Calculated properties

Formula; Symmetry; Functional; Result
NbFeCa₂O₆; Pmm2; r2SCAN; magnetic moment per atom 0.47 Bohr magnetons per atom
PbSiAs₂; P3m1; r2SCAN+D3(BJ); density of states N(E) averaged over approximately EF ± 0.2 eV 0.066 states/eV per atom
Fe2TiO5; Cmcm; PBE+U; highest spin moment of any atom 4.144 Bohr magnetons
cubic antiperovskite K₃OCl; -; PBE0; computed minimum direct band gap 3.081 eV